| Crystal | Space group | System | Method | γ_surf [J m-2] |
|---|---|---|---|---|
| (100) CuFeZr3 surface | C2/m, no. 12 | 3.9 Å thick layer | EAM (force field) | 2.33 |